Calculated properties

r2SCAN run on (100)-oriented K2NaN3H6 surface (space group P4_2/m, #84), terminated by Na over 2 H (out of NaNH2), 2 H, 3 N, 2 H and 4 K, from the bulk band edges finished: ionization energy = 4.23 eV
r2SCAN+rVV10 run on (10-1)-oriented C14H18O12S2Zn surface (space group P-1, #2), terminated by O (out of CH2O2S) over H2O (out of H4O), 2 H (out of H4O), CH2OS (out of CH2O2S) and C, from the bulk band edges finished: ionization energy = 6.72 eV